First-principles data

[r2SCAN] Cs2Cu(SeO4)2 in P-1: energy above the hull (EAH) = 0.0 meV/atom, cohesive energy = 3.72 eV per atom, ρ_calc = 3.71 g/cm³
[r2SCAN shifted to the HSE06 gap] Na2Np2VS6 in C2/m: refractive index in the long-wavelength limit = 2.55, ion-clamped dielectric constant = 6.50, n(589 nm) = 3.06, birefringence in the long-wavelength limit = 0.551, birefringence (λ = 589 nm) = 1.234, threshold energy for direct absorption of 1 per micrometer = 1.51 eV
[r2SCAN+rVV10] C9H21O4P in P63: zz component of the P electric-field-gradient tensor in its principal axis system = 2.60 ×10²¹ V/m², asymmetry parameter of the electric field gradient at P = 0.00
[r2SCAN] Ag5GaSn in C2/c: formation energy = 0.03 eV per atom